DFT results

When TiZrSrBaO6 (Pmm2) (uniaxial strain ε = +0.75% along [001]) is calculated with vdW-DF-C09 (remark: doubtful), the hole effective mass (harmonic mean over directions) is 1.223 m0.
Experiment gives unstrained CdS (wurtzite, zincblende) a hole mass of 0.8 m_e (300 K). We ran RPBE+D3 on cubic CdS (F-43m) ((111) in-plane biaxial strain of -1.5%) and found that its hole effective mass (harmonic mean over directions) is 0.333 m0.